LDA against the same mixture relaxed again predicts that Hf5TaOs4 in P4/mmm (compare: mixture) has a LDA energy relative to the mixture of competing phases of 25 meV atom⁻¹.
LDA against the same mixture relaxed again predicts that cubic thorium monosulphide in Fm-3m (compare: mixture) has a LDA energy relative to the mixture of competing phases of -189 meV atom⁻¹.
LDA against the same mixture relaxed again gives Zr4N3 in C2/m (compare: mixture) a LDA energy relative to the mixture of competing phases of -21 meV atom⁻¹.
LDA against the same mixture relaxed again gives cubic K3OBr in Pm-3m (compare: mixture) a LDA energy relative to the mixture of competing phases of 6 meV atom⁻¹.
LDA against the same mixture relaxed again predicts that rhombohedral Nb3ZrC4 in R-3m (compare: mixture) has a LDA energy relative to the mixture of competing phases of 9 meV atom⁻¹.
LDA against the same mixture relaxed again predicts that rhombohedral BiAg3Te3 in R-3 (compare: mixture) has a LDA energy relative to the mixture of competing phases of 43 meV atom⁻¹.
LDA against the same mixture relaxed again gives orthorhombic MgBa2Te3 in Pnma (compare: mixture) a LDA energy relative to the mixture of competing phases of -20 meV atom⁻¹.